Simulation summary

| Formula | Symmetry | Method | Cell volume per atom [Å³/atom] |
|---|---|---|---|
| monoclinic ordered Bi2Te2.25S0.75 | Pm | vdW-DF2 | 39 |